V<sub>3</sub>N (P6<sub>3</sub>22), at the lattice parameters of W<sub>3</sub>N by PET-OMat-S (machine-learned potential) → wavenumber of the lowest-lying optical phonon at the Brillouin zone centre (negative if imaginary) 51.93 1/cm